Computed values

Compound & Symmetry & System & experimental value & Theory & Remark & net magnetization [μB/atom] \\
\hline
CuNiGe$_3$O$_8$ & No. 8 & (100) in-plane biaxial strain of -0.75% & - & vdW-DF-C09 & - & 0.15 \\
Sc2Mn2Ni3Rh & Fmmm & - & - & LDA & - & 1.04 \\
Fe$_2$CuAl$_3$ & No. 123 & [110] axis strained uniaxially by +0.75% & - & WC & - & 0.03 \\
La$_2$FeAlO$_6$ & No. 87 & (001) in-plane biaxial strain of -1.5% & - & optB86b-vdW+SOC & not the ground state & 0.28 \\
TiAgF$_6$ & No. 2 & (001) in-plane biaxial strain of +0.5% & - & BLYP & - & 0.12 \\
CePdP & P63/mmc & - & - & LDA & - & 0.27 \\
MnRh$_2$Ga & No. 225 & - & - & optPBE-vdW & - & 1.03 \\
K$_2$RuClBr$_5$ & No. 107 & - & - & PBEsol & - & 0.22 \\
La2Co2PbSi & P4mm & - & - & r2SCAN+rVV10 & - & 0.50 \\
CeK2CsCl6 & R3, rhombohedral & - & - & HSE06 & - & 0.10 \\
TiTa$_2$CN$_2$ & No. 156 & - & - & PBEsol+SOC & - & 0.09 \\
L12 MnPt$_3$ & - & (111) in-plane biaxial strain of +1% & unstrained MnPt3 (Cu3Au type, Pm-3m): saturation moment per atom 1.01 μB (0 K, ordered state) & OFR2 & - & 1.08 \\